Relaxed structures from a DFT study of Cu on Zn's site next to S on O's site in ZnO (P63mc)

They can include metastable forms and reference structures, such as a clean host or a free molecule. Learned potentials proposed many of the starting structures, and made any amorphous part.

A periodic cell (CuO149SZn149, charge +2, net moment 1 μB), relaxed in r2SCAN:
300
Lattice="16.1778 0 0 -8.0889 14.0103 0 0 0 15.6339" pbc="T T T"
Zn 0.001 1.707 0.018
Zn 1.578 4.471 0.029
Zn 4.848 4.653 0.002
Zn 11.344 4.658 0.016
Zn 1.652 10.39 0.001
Zn -1.548 4.441 0.12
Zn 3.452 7.629 0.094
Zn -3.558 7.695 0.148
Cu -0.157 8.252 0.561
O -0.002 1.835 1.988
O 3.219 1.873 1.962
O 6.463 1.878 1.968
O 9.709 1.876 1.971
O 12.947 1.861 1.969
O 1.592 4.666 1.968
O 4.835 4.673 1.972
O 8.085 4.675 1.97
O 11.333 4.67 1.986
O -3.224 7.468 2.004
O 3.2 7.466 1.978
O 6.451 7.461 1.961
O 9.717 7.46 1.964
O -4.839 10.253 1.966
O -1.609 10.29 1.983
O 1.596 10.283 1.983
O 4.83 10.253 1.964
O 8.085 10.251 1.968
O -6.473 13.051 1.97
O -3.251 13.085 1.968
O -0.003 13.09 1.966
O 3.241 13.079 1.968
O 6.466 13.051 1.972
O -1.62 4.629 2.052
O -0.025 7.534 2.243
Zn 1.626 0.904 2.61
Zn 4.845 0.948 2.599
Zn 11.321 0.937 2.604
Zn 14.548 0.904 2.614
Zn 8.085 0.954 2.601
Zn 3.232 3.727 2.614
Zn 6.467 3.742 2.603
Zn 9.698 3.739 2.609
Zn 1.612 6.506 2.648
Zn 4.855 6.523 2.63
Zn 8.081 6.539 2.606
Zn 6.462 9.332 2.602
Zn 9.705 9.332 2.606
Zn 3.216 9.359 2.639
Zn -4.854 12.133 2.609
Zn 4.846 12.129 2.607
Zn 8.085 12.121 2.605
Zn -1.627 12.19 2.61
Zn 1.619 12.182 2.608
Zn 0.011 3.679 2.662
Zn 12.912 3.701 2.654
Zn -1.644 6.485 2.682
Zn 11.3 6.515 2.654
Zn -3.223 9.369 2.659
Zn -0.002 9.491 2.814
O 1.62 0.921 4.58
O 4.85 0.94 4.57
O 8.087 0.942 4.573
O 11.321 0.936 4.576
O 14.553 0.921 4.584
O 0.001 3.721 4.617
O 3.23 3.737 4.58
O 6.466 3.744 4.575
O 9.705 3.743 4.581
O 12.933 3.728 4.614
O -1.632 6.527 4.641
O 1.615 6.532 4.612
O 4.843 6.541 4.587
O 8.085 6.542 4.576
O 11.324 6.539 4.607
O -3.234 9.339 4.609
O 3.226 9.338 4.594
O 6.464 9.333 4.573
O 9.707 9.333 4.576
O -4.851 12.132 4.578
O 4.845 12.131 4.578
O 8.086 12.13 4.577
O -1.622 12.152 4.578
O 1.616 12.15 4.577
O -0.004 9.375 4.724
Zn -0.002 1.837 5.22
Zn 3.231 1.864 5.208
Zn 6.468 1.874 5.203
Zn 9.705 1.873 5.209
Zn 12.939 1.851 5.226
Zn -1.624 4.647 5.245
Zn 1.62 4.658 5.237
Zn 4.851 4.667 5.216
Zn 8.085 4.673 5.211
Zn 11.314 4.665 5.237
Zn -0.005 7.464 5.246
Zn 3.235 7.473 5.236
Zn 6.469 7.47 5.219
Zn 9.695 7.472 5.228
Zn -4.869 10.273 5.227
Zn 4.859 10.27 5.221
Zn 8.085 10.264 5.209
Zn -6.474 13.062 5.209
Zn -3.246 13.089 5.21
Zn -0.002 13.09 5.212
Zn 3.239 13.084 5.212
Zn 6.468 13.06 5.21
Zn -3.247 7.475 5.256
Zn -1.657 10.316 5.273
Zn 1.654 10.312 5.269
O -0.002 1.849 7.19
O 3.233 1.864 7.179
O 6.47 1.873 7.177
O 9.709 1.874 7.183
O 12.944 1.864 7.195
O -1.619 4.663 7.215
O 1.62 4.661 7.204
O 4.853 4.673 7.187
O 8.09 4.674 7.185
O 11.324 4.673 7.207
O -3.242 7.478 7.224
O 0.001 7.475 7.226
O 3.242 7.478 7.204
O 6.471 7.47 7.192
O 9.705 7.471 7.199
O -4.86 10.272 7.197
O -1.639 10.296 7.229
O 1.639 10.295 7.225
O 4.855 10.271 7.192
O 8.087 10.266 7.183
O -6.473 13.066 7.182
O -3.241 13.082 7.182
O 0 13.085 7.184
O 3.24 13.083 7.184
O 6.469 13.066 7.183
Zn 1.622 0.921 7.808
Zn 4.855 0.94 7.808
Zn 8.088 0.946 7.808
Zn 11.322 0.939 7.818
Zn 14.556 0.919 7.815
Zn 0.001 3.713 7.806
Zn 3.246 3.725 7.811
Zn 6.474 3.737 7.81
Zn 9.702 3.736 7.819
Zn 12.934 3.725 7.824
Zn -1.626 6.531 7.82
Zn 1.632 6.529 7.808
Zn 4.86 6.535 7.824
Zn 8.087 6.536 7.822
Zn 11.314 6.536 7.835
Zn -3.249 9.348 7.842
Zn 3.247 9.342 7.839
Zn 6.473 9.338 7.819
Zn 9.7 9.34 7.824
Zn 0 9.37 7.787
Zn -4.853 12.144 7.814
Zn 4.851 12.142 7.815
Zn 8.087 12.134 7.809
Zn -1.62 12.174 7.828
Zn 1.62 12.172 7.828
O 1.624 0.922 9.784
O 4.858 0.941 9.783
O 11.328 0.945 9.794
O 14.554 0.922 9.791
O 8.093 0.951 9.784
O 0.001 3.711 9.783
O 3.251 3.724 9.786
O 6.477 3.741 9.786
O 9.712 3.744 9.796
O 12.941 3.733 9.802
O -1.62 6.535 9.809
O 1.643 6.522 9.792
O 4.858 6.537 9.805
O 8.092 6.539 9.801
O 11.325 6.538 9.816
O -3.237 9.347 9.819
O 3.237 9.339 9.816
O 6.47 9.338 9.798
O 9.706 9.338 9.802
O 0.003 9.396 9.763
O -4.851 12.142 9.791
O 4.85 12.139 9.792
O 8.087 12.133 9.787
O -1.617 12.17 9.8
O 1.622 12.171 9.8
Zn 0.021 7.516 10.269
Zn 0.001 1.839 10.403
Zn 3.236 1.856 10.41
Zn 6.473 1.874 10.409
Zn 9.709 1.875 10.415
Zn 12.947 1.864 10.423
Zn -1.609 4.646 10.384
Zn 1.622 4.636 10.372
Zn 4.86 4.663 10.411
Zn 8.092 4.668 10.415
Zn 11.327 4.664 10.426
Zn -3.243 7.481 10.404
Zn 3.251 7.474 10.413
Zn 6.477 7.473 10.418
Zn 9.703 7.474 10.424
Zn -4.863 10.283 10.422
Zn -1.619 10.304 10.404
Zn 1.625 10.305 10.404
Zn 4.861 10.279 10.421
Zn 8.087 10.272 10.419
Zn -6.475 13.067 10.409
Zn -3.243 13.09 10.412
Zn 0.003 13.101 10.417
Zn 3.246 13.091 10.417
Zn 6.472 13.066 10.412
O 0.05 7.562 12.242
O -0.001 1.828 12.38
O 3.229 1.862 12.39
O 6.471 1.879 12.388
O 9.715 1.884 12.394
O 12.959 1.885 12.406
O 1.609 4.633 12.361
O -1.586 4.675 12.382
O 4.851 4.668 12.395
O 8.097 4.669 12.396
O 11.349 4.674 12.412
O -3.203 7.476 12.419
O 3.224 7.467 12.426
O 6.468 7.467 12.403
O 9.721 7.467 12.41
O -4.855 10.271 12.406
O -1.625 10.307 12.39
O 1.631 10.315 12.389
O 4.851 10.268 12.404
O 8.087 10.26 12.401
O -6.477 13.058 12.387
O -3.245 13.091 12.39
O 0.003 13.103 12.396
O 3.249 13.099 12.395
O 6.471 13.059 12.391
Zn 1.588 6.52 12.809
Zn -1.541 6.577 12.787
Zn 1.622 0.911 13.008
Zn 4.857 0.947 13.009
Zn 14.557 0.911 13.015
Zn 8.094 0.961 13.015
Zn 11.332 0.955 13.013
Zn 0.006 3.679 13.002
Zn 3.239 3.724 12.994
Zn 6.477 3.74 13.015
Zn 9.718 3.745 13.021
Zn 12.97 3.747 13.021
Zn 4.858 6.527 13
Zn 8.093 6.533 13.002
Zn 11.339 6.537 13.004
Zn 6.469 9.337 13.018
Zn 9.704 9.339 13.019
Zn -3.227 9.364 12.992
Zn 0.007 9.383 12.962
Zn 3.224 9.356 12.992
Zn -4.852 12.149 13.005
Zn 4.85 12.144 13.01
Zn 8.087 12.132 13.016
Zn -1.618 12.182 13.002
Zn 1.624 12.184 13.009
O 1.005 6.244 14.787
O -0.015 9.571 14.934
O 1.644 0.888 14.99
O 14.533 0.885 14.997
O 4.853 0.974 14.988
O 8.093 0.98 14.994
O 11.328 0.969 14.994
O 0.002 3.546 14.985
O 3.225 3.748 14.984
O 6.466 3.758 14.996
O 9.729 3.762 15.003
O 12.985 3.76 15.017
S -0.623 6.497 15.003
O 4.815 6.53 14.995
O 8.078 6.525 14.988
O 11.345 6.538 15.002
O 6.451 9.32 15.003
O 9.713 9.322 15.007
O -3.231 9.382 14.995
O 3.201 9.359 14.992
O 4.835 12.138 14.992
O 8.084 12.115 14.999
O -4.845 12.154 14.988
O -1.635 12.237 14.986
O 1.627 12.215 14.994
Zn 3.23 1.861 15.62
Zn 6.472 1.89 15.626
Zn 9.711 1.892 15.629
Zn 12.948 1.858 15.628
Zn 8.094 4.657 15.63
Zn 6.483 7.455 15.623
Zn 9.663 7.456 15.625
Zn -4.897 10.326 15.628
Zn 4.865 10.3 15.624
Zn 8.078 10.252 15.627
Zn -1.684 10.424 15.631
Zn -6.478 13.043 15.629
Zn 6.464 13.036 15.631
Zn -3.263 13.135 15.627
Zn 0.001 13.133 15.622
Zn 3.254 13.123 15.626

A periodic cell (CuO149SZn149, charge +1, net moment 2 μB), relaxed in r2SCAN:
300
Lattice="16.1778 0 0 -8.0889 14.0103 0 0 0 15.6339" pbc="T T T"
Zn 3.233 1.871 -0.001
Zn -1.614 4.673 0.003
Zn 4.844 4.675 0.001
Zn 9.705 7.48 -0.001
Zn -1.617 10.271 -0.001
Zn 1.616 10.264 0.001
Zn -3.238 13.075 0.001
Zn 6.476 13.072 -0.001
O 0.003 1.868 1.977
O 3.237 1.87 1.978
O 6.466 1.877 1.972
O 9.72 1.876 2.003
O 12.956 1.871 1.97
O -1.624 4.667 1.983
O 1.612 4.669 1.974
O 4.846 4.671 1.979
O 8.066 4.687 1.96
O 11.334 4.682 1.97
O -3.234 7.476 1.977
O -0.005 7.468 1.974
O 3.229 7.469 1.973
O 6.462 7.474 1.973
O 9.705 7.475 1.978
O -4.852 10.277 1.977
O -1.616 10.275 1.978
O 1.615 10.268 1.979
O 4.85 10.266 1.973
O 8.089 10.275 1.975
O 3.238 13.048 1.96
O -6.468 13.076 1.977
O -3.231 13.079 1.98
O 0.005 13.068 1.972
O 6.472 13.074 1.978
Zn 8.072 0.925 2.531
Zn 11.363 0.899 2.525
Zn 9.695 3.787 2.525
Zn 1.621 0.933 2.598
Zn 4.849 0.936 2.599
Zn 14.573 0.928 2.599
Zn -0.002 3.736 2.602
Zn 3.228 3.739 2.602
Zn 6.46 3.746 2.603
Zn 12.941 3.736 2.605
Zn -1.619 6.537 2.602
Zn 1.613 6.536 2.6
Zn 4.846 6.541 2.601
Zn 8.08 6.555 2.599
Zn 11.325 6.553 2.599
Zn -3.236 9.344 2.598
Zn -0.002 9.333 2.602
Zn 3.234 9.333 2.601
Zn 6.472 9.341 2.597
Zn 9.707 9.346 2.601
Zn -4.852 12.144 2.601
Zn -1.619 12.138 2.599
Zn 1.62 12.129 2.603
Zn 4.864 12.127 2.599
Zn 8.094 12.141 2.601
O 11.349 0.869 4.525
O 8.117 0.95 4.53
O 9.663 3.791 4.525
O 1.624 0.933 4.577
O 4.875 0.938 4.581
O 14.557 0.926 4.58
O -0.016 3.732 4.581
O 3.23 3.735 4.58
O 6.472 3.736 4.586
O 12.905 3.715 4.591
O -1.63 6.527 4.581
O 1.608 6.533 4.578
O 4.847 6.536 4.58
O 11.316 6.54 4.58
O 8.083 6.558 4.577
O -3.234 9.347 4.577
O -0.004 9.337 4.58
O 3.23 9.337 4.58
O 6.476 9.343 4.573
O 9.711 9.347 4.58
O -4.844 12.148 4.581
O 1.618 12.144 4.586
O 4.867 12.128 4.577
O 8.097 12.144 4.58
O -1.604 12.159 4.581
Cu 9.777 1.909 4.845
Zn 12.949 1.85 5.215
Zn 0.005 1.864 5.201
Zn 3.241 1.868 5.2
Zn 6.483 1.875 5.209
Zn -1.636 4.66 5.207
Zn 1.607 4.666 5.205
Zn 4.842 4.672 5.21
Zn 8.054 4.707 5.223
Zn 11.312 4.686 5.215
Zn -3.237 7.479 5.201
Zn -0.009 7.465 5.205
Zn 3.225 7.467 5.206
Zn 6.457 7.482 5.204
Zn 9.701 7.485 5.21
Zn -4.851 10.28 5.207
Zn -1.616 10.279 5.2
Zn 1.613 10.264 5.21
Zn 4.854 10.258 5.204
Zn 8.09 10.275 5.205
Zn 3.25 13.028 5.223
Zn -6.466 13.076 5.207
Zn -3.233 13.078 5.211
Zn 0.011 13.084 5.209
Zn 6.479 13.065 5.21
S 9.724 1.878 7.047
O 0.022 1.874 7.176
O 3.218 1.876 7.176
O 6.404 1.869 7.184
O 13.018 1.859 7.187
O -1.627 4.665 7.183
O 1.611 4.67 7.182
O 4.848 4.67 7.186
O 11.354 4.741 7.187
O 8.044 4.75 7.195
O -3.22 7.489 7.176
O -0.004 7.467 7.182
O 3.226 7.467 7.182
O 6.446 7.489 7.179
O 9.705 7.489 7.189
O 4.855 10.245 7.179
O -4.85 10.278 7.184
O -1.62 10.256 7.176
O 1.614 10.27 7.186
O 8.09 10.275 7.184
O -0.033 13.019 7.184
O 3.282 12.998 7.195
O -6.466 13.078 7.184
O -3.24 13.074 7.189
O 6.484 13.068 7.189
Zn 1.621 0.931 7.819
Zn 4.797 0.926 7.826
Zn 14.626 0.918 7.829
Zn -0.004 3.739 7.81
Zn 3.227 3.741 7.812
Zn 6.464 3.741 7.821
Zn 12.936 3.733 7.817
Zn -1.618 6.534 7.81
Zn 1.612 6.535 7.813
Zn 4.843 6.539 7.812
Zn 8.064 6.612 7.833
Zn 11.343 6.604 7.829
Zn -3.237 9.345 7.819
Zn 0 9.331 7.812
Zn 3.23 9.331 7.812
Zn 6.476 9.344 7.821
Zn 9.709 9.357 7.819
Zn -4.858 12.14 7.819
Zn -1.653 12.098 7.826
Zn 1.618 12.134 7.821
Zn 4.904 12.084 7.833
Zn 8.105 12.137 7.819
Zn 7.889 0.819 7.886
Zn 11.538 0.799 7.892
Zn 9.696 3.989 7.892
O 1.619 0.933 9.794
O 4.849 0.934 9.8
O 8.068 0.922 9.827
O 11.349 0.917 9.831
O 14.567 0.931 9.802
O -0.004 3.734 9.788
O 3.232 3.734 9.789
O 6.472 3.735 9.798
O 12.934 3.732 9.794
O 9.704 3.766 9.831
O -1.622 6.537 9.788
O 1.614 6.536 9.79
O 4.852 6.539 9.79
O 8.087 6.549 9.806
O 11.325 6.546 9.802
O -3.237 9.343 9.794
O -0.004 9.339 9.789
O 3.235 9.339 9.79
O 6.474 9.342 9.796
O 9.709 9.345 9.794
O -4.852 12.144 9.795
O -1.62 12.14 9.8
O 1.617 12.144 9.798
O 4.861 12.136 9.806
O 8.094 12.142 9.794
Zn 0.008 1.871 10.429
Zn 3.23 1.872 10.429
Zn 9.709 1.87 10.409
Zn -1.617 4.671 10.417
Zn 1.614 4.67 10.418
Zn 4.844 4.673 10.417
Zn -3.229 7.478 10.429
Zn -0.003 7.47 10.418
Zn 3.23 7.47 10.418
Zn 6.46 7.478 10.429
Zn 9.707 7.482 10.431
Zn -4.852 10.277 10.427
Zn -1.618 10.268 10.429
Zn 1.616 10.266 10.417
Zn 4.852 10.263 10.429
Zn 8.091 10.276 10.427
Zn -6.469 13.076 10.427
Zn -3.238 13.075 10.43
Zn 6.48 13.072 10.431
Zn 6.45 1.879 10.451
Zn 12.966 1.877 10.451
Zn 8.065 4.689 10.452
Zn 11.344 4.687 10.451
Zn 3.239 13.047 10.452
Zn -0.002 13.053 10.451
O 0.002 1.869 12.403
O 3.235 1.869 12.403
O 6.47 1.869 12.42
O 9.708 1.869 12.391
O 12.945 1.869 12.42
O -1.619 4.67 12.394
O 1.615 4.669 12.395
O 4.849 4.671 12.394
O 8.085 4.673 12.42
O 11.326 4.673 12.42
O -3.234 7.474 12.403
O -0.003 7.471 12.395
O 3.232 7.471 12.395
O 6.466 7.473 12.403
O 9.707 7.476 12.405
O -4.852 10.276 12.402
O -1.617 10.274 12.403
O 1.616 10.27 12.394
O 4.851 10.27 12.403
O 8.089 10.275 12.402
O -6.469 13.078 12.402
O -3.235 13.077 12.405
O 0 13.076 12.42
O 3.236 13.072 12.421
O 6.474 13.075 12.405
Zn 1.619 0.934 13.031
Zn 4.847 0.932 13.034
Zn 8.093 0.937 13.035
Zn 11.323 0.934 13.032
Zn 14.569 0.93 13.033
Zn -0.001 3.738 13.027
Zn 3.231 3.739 13.027
Zn 6.459 3.742 13.033
Zn 9.705 3.735 13.032
Zn 12.949 3.741 13.035
Zn -1.617 6.537 13.027
Zn 1.615 6.537 13.022
Zn 4.848 6.539 13.026
Zn 11.325 6.549 13.033
Zn 8.087 6.55 13.03
Zn -3.236 9.342 13.031
Zn 0 9.336 13.027
Zn 3.233 9.336 13.026
Zn 6.472 9.341 13.029
Zn 9.708 9.345 13.031
Zn -4.854 12.142 13.031
Zn -1.624 12.138 13.034
Zn 1.617 12.13 13.033
Zn 4.862 12.135 13.03
Zn 8.093 12.141 13.03
O 1.619 0.934 15.008
O 4.851 0.933 15.011
O 8.093 0.937 15.02
O 11.325 0.932 15.017
O 14.566 0.93 15.01
O -0.003 3.736 15.005
O 3.232 3.737 15.004
O 6.462 3.74 15.007
O 9.705 3.738 15.017
O 12.945 3.738 15.011
O -1.62 6.536 15.005
O 1.614 6.537 15.001
O 4.85 6.538 15.003
O 8.087 6.548 15.005
O 11.324 6.546 15.01
O -3.235 9.342 15.008
O -0.002 9.338 15.004
O 3.233 9.338 15.003
O 6.472 9.341 15.005
O 9.708 9.344 15.007
O -4.852 12.144 15.007
O -1.62 12.141 15.011
O 1.616 12.133 15.008
O 4.861 12.137 15.005
O 8.093 12.142 15.007
Zn 0.004 1.869 15.632
Zn 6.463 1.874 15.621
Zn 9.712 1.871 15.631
Zn 12.954 1.87 15.619
Zn 1.615 4.671 15.629
Zn 8.076 4.682 15.612
Zn 11.331 4.68 15.619
Zn -3.233 7.476 15.632
Zn -0.001 7.47 15.629
Zn 3.231 7.47 15.629
Zn 6.464 7.475 15.63
Zn -4.853 10.276 15.632
Zn 4.852 10.267 15.63
Zn 8.089 10.275 15.631
Zn -6.47 13.076 15.632
Zn 0 13.067 15.621
Zn 3.239 13.06 15.612

A periodic cell (CuO149SZn149, net moment 1 μB), relaxed in r2SCAN:
300
Lattice="16.1778 0 0 -8.0889 14.0103 0 0 0 15.6339" pbc="T T T"
Zn 0.003 1.868 0.001
Zn 3.238 1.869 -0.001
Zn -1.619 4.67 0.008
Zn 4.846 4.671 0.001
Zn -3.234 7.476 0.001
Zn 3.23 7.47 -0.001
Zn 6.464 7.473 0
Zn 9.704 7.477 0.003
Zn -4.852 10.277 0.001
Zn -1.617 10.276 -0.001
Zn 1.614 10.268 0.001
Zn 4.85 10.269 0
Zn 8.089 10.274 0.002
Zn -6.468 13.077 0.001
Zn -3.234 13.078 0
Zn 6.474 13.072 0.003
O 6.459 1.882 1.942
O 8.057 4.689 1.944
O 3.236 13.04 1.944
O 0.006 13.06 1.942
O 0.002 1.866 1.977
O 3.237 1.868 1.974
O 9.721 1.877 1.978
O 12.954 1.868 1.96
O -1.629 4.664 1.984
O 1.608 4.667 1.975
O 4.843 4.672 1.976
O 11.33 4.681 1.96
O -3.236 7.476 1.977
O -0.008 7.466 1.975
O 3.227 7.468 1.975
O 6.46 7.474 1.975
O 9.702 7.475 1.979
O -4.854 10.278 1.978
O -1.617 10.276 1.974
O 1.613 10.265 1.976
O 4.849 10.264 1.975
O 8.089 10.275 1.978
O -6.469 13.075 1.978
O -3.23 13.08 1.975
O 6.47 13.071 1.979
Zn 11.35 0.894 2.527
Zn 9.684 3.779 2.527
Zn 1.622 0.933 2.602
Zn 4.86 0.939 2.604
Zn 8.068 0.923 2.55
Zn 14.565 0.929 2.603
Zn -0.007 3.733 2.605
Zn 3.228 3.735 2.603
Zn 6.462 3.735 2.603
Zn 12.929 3.729 2.607
Zn -1.624 6.534 2.605
Zn 1.611 6.535 2.603
Zn 4.846 6.537 2.605
Zn 8.079 6.546 2.604
Zn 11.323 6.546 2.603
Zn -3.234 9.345 2.602
Zn -0.005 9.335 2.603
Zn 3.23 9.335 2.605
Zn 6.47 9.34 2.601
Zn 9.708 9.343 2.606
Zn -4.847 12.147 2.605
Zn -1.61 12.146 2.604
Zn 1.612 12.135 2.603
Zn 4.855 12.13 2.604
Zn 8.092 12.142 2.606
O 11.392 0.831 4.508
O 8.076 0.927 4.488
O 9.651 3.847 4.508
O 1.622 0.934 4.577
O 4.86 0.942 4.578
O 14.569 0.925 4.579
O -0.019 3.733 4.583
O 3.221 3.738 4.579
O 6.456 3.739 4.581
O 12.904 3.714 4.59
O -1.63 6.524 4.583
O 1.607 6.532 4.579
O 4.843 6.536 4.582
O 8.076 6.562 4.579
O 11.32 6.551 4.579
O -3.234 9.345 4.577
O -0.007 9.327 4.579
O 3.228 9.333 4.582
O 6.474 9.342 4.577
O 9.71 9.347 4.583
O -4.845 12.147 4.582
O -1.608 12.145 4.578
O 1.612 12.129 4.581
O 4.867 12.12 4.579
O 8.096 12.142 4.583
Cu 9.91 1.986 4.839
Zn 12.944 1.84 5.216
Zn 0.006 1.864 5.204
Zn 3.244 1.868 5.201
Zn 6.52 1.856 5.189
Zn -1.645 4.655 5.209
Zn 1.602 4.666 5.208
Zn 4.839 4.665 5.21
Zn 8.043 4.698 5.226
Zn 11.301 4.686 5.216
Zn -3.237 7.48 5.204
Zn -0.012 7.461 5.208
Zn 3.223 7.465 5.208
Zn 6.454 7.479 5.206
Zn 9.7 7.479 5.208
Zn -4.849 10.28 5.205
Zn -1.614 10.282 5.201
Zn 1.606 10.265 5.21
Zn 4.851 10.257 5.206
Zn 8.089 10.275 5.206
Zn 3.237 13.023 5.226
Zn -6.464 13.078 5.205
Zn -3.221 13.085 5.2
Zn 0.014 13.126 5.189
Zn 6.473 13.068 5.208
S 9.75 1.894 7.04
O 0.029 1.874 7.181
O 3.217 1.877 7.179
O 6.402 1.871 7.177
O 13.034 1.858 7.191
O -1.626 4.666 7.187
O 1.61 4.671 7.185
O 4.845 4.672 7.188
O 8.044 4.753 7.201
O 11.361 4.755 7.191
O -3.216 7.494 7.181
O -0.003 7.465 7.185
O 3.226 7.467 7.186
O 6.446 7.491 7.183
O 9.704 7.493 7.19
O 4.856 10.244 7.183
O -4.851 10.278 7.185
O -1.619 10.254 7.179
O 1.615 10.267 7.188
O 8.089 10.275 7.186
O -0.032 13.016 7.177
O 3.285 12.997 7.201
O -6.467 13.077 7.185
O -3.242 13.073 7.184
O 6.487 13.065 7.19
Zn 7.921 0.838 7.846
Zn 1.625 0.93 7.818
Zn 4.807 0.928 7.812
Zn 14.63 0.916 7.828
Zn -0.006 3.738 7.81
Zn 3.228 3.74 7.809
Zn 6.468 3.735 7.809
Zn 12.928 3.729 7.81
Zn -1.62 6.532 7.81
Zn 1.612 6.535 7.814
Zn 4.844 6.537 7.812
Zn 8.066 6.608 7.831
Zn 11.344 6.608 7.828
Zn -3.236 9.349 7.818
Zn -0.001 9.332 7.809
Zn 3.23 9.333 7.812
Zn 6.476 9.344 7.822
Zn 9.709 9.358 7.818
Zn -4.855 12.142 7.814
Zn -1.647 12.106 7.812
Zn 1.615 12.141 7.809
Zn 4.902 12.088 7.831
Zn 8.105 12.137 7.818
Zn 11.528 0.813 7.891
Zn 9.703 3.973 7.891
O 1.621 0.931 9.796
O 4.848 0.934 9.792
O 8.071 0.924 9.809
O 11.362 0.912 9.844
O 14.575 0.929 9.805
O -0.002 3.734 9.791
O 3.23 3.736 9.789
O 6.47 3.739 9.792
O 12.938 3.734 9.793
O 9.706 3.78 9.844
O -1.621 6.538 9.791
O 1.614 6.537 9.793
O 4.851 6.541 9.791
O 8.086 6.556 9.807
O 11.327 6.554 9.805
O -3.237 9.345 9.796
O -0.003 9.337 9.789
O 3.236 9.337 9.791
O 6.475 9.343 9.799
O 9.708 9.347 9.796
O -4.853 12.143 9.792
O -1.621 12.139 9.792
O 1.619 12.141 9.792
O 4.866 12.131 9.807
O 8.096 12.141 9.796
Zn 0.012 1.872 10.429
Zn 3.234 1.872 10.422
Zn 6.458 1.876 10.428
Zn 9.714 1.873 10.377
Zn 12.971 1.877 10.446
Zn -1.617 4.671 10.415
Zn 1.614 4.67 10.419
Zn 4.846 4.672 10.412
Zn 8.065 4.691 10.443
Zn 11.347 4.691 10.446
Zn -3.227 7.481 10.429
Zn -0.003 7.47 10.419
Zn 3.231 7.47 10.42
Zn 6.459 7.478 10.429
Zn 9.707 7.483 10.43
Zn -4.852 10.279 10.426
Zn -1.616 10.272 10.422
Zn 1.616 10.267 10.412
Zn 4.852 10.262 10.429
Zn 8.091 10.276 10.428
Zn 3.241 13.046 10.443
Zn -6.467 13.076 10.426
Zn -3.236 13.076 10.418
Zn 0 13.061 10.428
Zn 6.48 13.072 10.43
O 0.004 1.869 12.404
O 3.235 1.87 12.398
O 6.469 1.87 12.402
O 9.71 1.871 12.371
O 12.951 1.87 12.418
O -1.616 4.671 12.394
O 1.614 4.67 12.397
O 4.845 4.673 12.39
O 8.082 4.677 12.415
O 11.33 4.677 12.418
O -3.233 7.476 12.404
O -0.003 7.47 12.397
O 3.231 7.47 12.397
O 6.465 7.474 12.404
O 9.707 7.479 12.405
O -4.852 10.276 12.402
O -1.617 10.273 12.398
O 1.616 10.267 12.39
O 4.852 10.268 12.404
O 8.089 10.275 12.404
O -6.469 13.077 12.402
O -3.237 13.076 12.394
O 0 13.074 12.402
O 3.238 13.068 12.415
O 6.476 13.074 12.405
Zn 1.621 0.934 13.031
Zn 4.85 0.932 13.022
Zn 8.096 0.939 13.01
Zn 11.321 0.935 13.015
Zn 14.569 0.929 13.033
Zn -0.001 3.738 13.029
Zn 3.232 3.738 13.026
Zn 6.459 3.74 13.019
Zn 9.706 3.733 13.015
Zn 12.95 3.741 13.033
Zn -1.617 6.537 13.029
Zn 1.615 6.537 13.025
Zn 4.848 6.537 13.027
Zn 8.087 6.55 13.029
Zn 11.325 6.549 13.033
Zn -3.234 9.344 13.031
Zn -0.001 9.337 13.026
Zn 3.231 9.336 13.027
Zn 6.472 9.341 13.033
Zn 9.708 9.346 13.033
Zn -4.851 12.144 13.03
Zn -1.622 12.141 13.022
Zn 1.615 12.131 13.019
Zn 4.862 12.135 13.029
Zn 8.094 12.142 13.033
O 1.619 0.934 15.007
O 4.848 0.931 14.996
O 8.093 0.937 14.992
O 11.324 0.93 14.999
O 14.566 0.929 15.008
O -0.005 3.736 15.006
O 3.231 3.736 15.002
O 6.458 3.741 14.991
O 9.703 3.738 14.999
O 12.944 3.737 15.007
O -1.621 6.535 15.006
O 1.613 6.536 15.003
O 4.848 6.538 15.004
O 11.322 6.547 15.008
O 8.086 6.551 15.002
O -3.236 9.342 15.007
O -0.003 9.337 15.002
O 3.232 9.337 15.004
O 6.471 9.341 15.008
O 9.708 9.344 15.009
O -4.852 12.144 15.006
O -1.623 12.14 14.996
O 1.615 12.129 14.991
O 4.862 12.135 15.002
O 8.093 12.142 15.009
Zn 6.466 1.871 15.606
Zn 9.708 1.869 15.621
Zn 12.948 1.867 15.616
Zn 1.614 4.669 15.632
Zn 8.075 4.678 15.603
Zn 11.326 4.676 15.616
Zn -0.003 7.47 15.632
Zn 0 13.071 15.606
Zn 3.235 13.061 15.603
